Simulation summary

monoclinic HfO2 (P21/c), Al on Hf's site next to N on O's site, charge +1, spin 1/2, on the O site with 3 Hf at a mean 2.08 Å, about C1 symmetry, nucleus: O with 3 Hf at 2.06 to 2.11 Å, 2.62 Å from the atom with the most spin / hybrid DFT (HSE06) (remark: this charge is never the stable one) / ¹⁷O HFC principal value Aii (lowest in magnitude) -3.09 MHz / principal component of A(¹⁷O) with the second-largest magnitude -3.39 MHz / ¹⁷O principal hyperfine coupling constant (largest in magnitude) -11.7 MHz / core correction A1c to the ¹⁷O Fermi-contact hyperfine coupling 2.03 MHz
α-quartz SiO2 (P3221), As on Si's site next to Ge on Si's site, charge 0, spin 1/2, about C1 symmetry, nucleus: O with 1 Si at 1.63 Å and 1 As at 1.81 Å, 1.81 Å from the atom with the most spin / hybrid DFT (HSE06) (remark: this charge is never the stable one) / ¹⁷O HFC principal value Aii (lowest in magnitude) -60.2 MHz / principal component of A(¹⁷O) with the second-largest magnitude -60.6 MHz / ¹⁷O principal hyperfine coupling constant (largest in magnitude) -189 MHz / core correction A1c to the ¹⁷O Fermi-contact hyperfine coupling 34.9 MHz
α-Al2O3 (R-3c), As on Al's site, charge -1, spin 1/2, about C3 symmetry, nucleus: O with 4 Al at 1.87 to 1.99 Å, 2.9 Å from the atom with the most spin, mean of 3 alike / hybrid DFT (HSE06) / ¹⁷O HFC principal value Aii (lowest in magnitude) -17.3 MHz / principal component of A(¹⁷O) with the second-largest magnitude -17.3 MHz / ¹⁷O principal hyperfine coupling constant (largest in magnitude) -28.3 MHz / core correction A1c to the ¹⁷O Fermi-contact hyperfine coupling 2.46 MHz
β-Ga2O3 (C2/m), Ni on Ga's site, charge 0, spin 1/2, on the Ga site with 6 O at a mean 2.00 Å, about C1 symmetry, nucleus: O with 2 Ga at 1.85 to 1.96 Å and 1 Ni at 1.91 Å, 1.91 Å from the atom with the most spin / hybrid DFT (HSE06) / ¹⁷O HFC principal value Aii (lowest in magnitude) -12.4 MHz / principal component of A(¹⁷O) with the second-largest magnitude -16.7 MHz / ¹⁷O principal hyperfine coupling constant (largest in magnitude) -17.0 MHz / core correction A1c to the ¹⁷O Fermi-contact hyperfine coupling -2.41 MHz